First-principles data

* Σ7 (321)[-111] symmetric tilt grain boundary in bcc Fe: DFT-r2SCAN (remark: not checked against measurements) ideal brittle fracture energy of the perfect lattice on the GB planes 5.21 J/m²
* the (41-54) twin boundary in WC-type TaN: DFT-r2SCAN (remark: not checked against measurements) ideal brittle fracture energy of the perfect lattice on the GB planes 6.80 J/m²
* (11-26)/(11-26) symmetric tilt interface with common [1-100] axis between two grains of hcp Ti: DFT-r2SCAN (remark: not checked against measurements) ideal brittle fracture energy of the perfect lattice on the GB planes 4.31 J/m²
* twin boundary on the (312) plane of β-Sn: DFT-r2SCAN (remark: not checked against measurements) ideal brittle fracture energy of the perfect lattice on the GB planes 1.02 J/m²